Calculated properties

- hydrogen adatom on the silicon-terminated CoSi2(111) surface: rev-vdW-DF2 net Bader charge on the adsorbate -0.40 e, work function change on adsorption (one adsorbate per 1.12 nm²) -0.07 eV, highest harmonic wavenumber of the adsorbate 1497 cm-1
- 3C-SiC (F-43m), Nb on C's site, charge +3, Nb relaxed off the site, like an interstitial beside a vacancy, no free-carrier scattering, 1e20 defects/cm³: HSE06 (partly with r2SCAN force constants) + T-matrix and Boltzmann transport (remark: the same calculation in r2SCAN missed its lab check on dopants that give free carriers; the defect's scattering is probably a little low) mean phonon-defect scattering rate (2 THz) 1.3 ns⁻¹, mean phonon-defect scattering rate (3 THz) 9.9 ns⁻¹, mean phonon-defect scattering rate (4 THz) 85 ns⁻¹, mean phonon-defect scattering rate (6 THz) 430 ns⁻¹, mean phonon-defect scattering rate (8 THz) 240 ns⁻¹, mean phonon-defect scattering rate (12 THz) 210 ns⁻¹
- reaction tmm* → CH2C(CH)CH2* + H* on Ru/Si-terminated CsCl-type RuSi(110), tmm: trimethylenemethane: rev-vdW-DF2 (remark: not checked against measurements) reaction energy (each species adsorbed separately) 0.55 eV
- SrAl2Ge2 (P-3m1), r2SCAN structure: PBEsol + Boltzmann transport with a constant relaxation time (remark: the same calculation in r2SCAN missed its lab check on Hall coefficients for a constant mean free path; it has a gap, or nearly one, in some functional, so may be no metal; the mean Hall coefficient's sign depends on the scattering that is assumed; so anisotropic that a polycrystal's value can lie far from the mean) ordinary weak-field Hall coefficient at 295 K (negative if electron-like) (field along a) -8.57 ×10⁻¹⁰ m³/C, ordinary weak-field Hall coefficient at 295 K (negative if electron-like) (field along c) 2.19 ×10⁻¹⁰ m³/C, ordinary weak-field Hall coefficient at 295 K (negative if electron-like) (averaged over directions) -4.98 ×10⁻¹⁰ m³/C